## Sr3AlO (space group P4/mmm)
r²SCAN results
B0: 43 GPa

## La₂Au₆Sn (space group No. 164)
r²SCAN results
B0: 96 GPa

## CsNaTe (space group P4/nmm)
r²SCAN results
B0: 16 GPa

## YCo₃B₂ (space group No. 191)
r²SCAN results
B0: 206 GPa

## Re₄As₅S₄ (space group No. 216)
r²SCAN results
B0: 103 GPa

## CaZrV₂O₈ (space group No. 82)
r²SCAN results
B0: 158 GPa

## Sc4Ag3Zn (space group P4/mmm)
r²SCAN results
B0: 87 GPa

## K₃Ag₂ (space group No. 15)
r²SCAN results
B0: 11 GPa

## Hg2Cd (space group I4/mmm)
r²SCAN results
B0: 40 GPa

## CoHPO₃·H₂O (space group No. 29)
r2SCAN+rVV10 results
B0: 54 GPa

## LaCu (space group No. 62)
r2SCAN+rVV10 results
B0: 55 GPa

## PtTe2 (space group P-3m1)
r2SCAN+rVV10 results
B0: 57 GPa

## NaGaTe2 (space group I4/mcm)
r2SCAN+rVV10 results
B0: 27 GPa

## ScIrAs (space group No. 189)
r²SCAN results
B0: 176 GPa

## LaN₂ (space group No. 15)
r²SCAN results
B0: 107 GPa

## LiFeSi₃O₈ (space group No. 2)
r2SCAN+U results
B0: 65 GPa